First-principles data

transition-state theory on optB88-vdW//r2SCAN+rVV10 gives pentakis(dimethylamido)tantalum adsorbed on a full inhibitor layer of bis(dimethylamino)dimethylsilane (bound by SiMe2(NMe2)2 + H* → SiC4H12N* + C2H7N; 2.1 per nm²) on amorphous SiO2 with 4.1 OH per nm² (1.45 nm² cell) (remark: not checked against measurements; one patch of a glass that a learned potential made; the slab has a lower form; with estimated vibrations) an Arrhenius desorption activation energy of the intact molecule at 250 °C of 1.03 eV, a log10 of the molecular desorption rate constant in s⁻¹ at 150 °C of 7.3, a log10 of the molecular desorption rate constant in s⁻¹ at 250 °C of 9.7 and a log10 of the molecular desorption rate constant in s⁻¹ at 350 °C of 11.3.